DFT results

With DFT (r2SCAN), we obtain for Co at the Σ13 (510)[001] symmetric tilt grain boundary in fcc Cu (substituting for Cu, 1.02 solute atoms per nm²) a Q_Bader of solute Co of 0.32 e and a moment on the Co solute atom of 2.00 μB.